DFT results

formula & symmetry & case & method & result \\
\hline
intermetallic Ni$_{7}$Au$_{2}$ & #189 & - & EAM (force field) & average volume per atom 12.6 Å³ per atom \\
lutetium chromium aluminum oxide LuCr$_{2}$AlO$_{6}$ & #146 & lattice fixed to that of ScCr$_{2}$AlO$_{6}$ & TASK & max. atomic spin moment m$_{s}$ 3.047 μB \\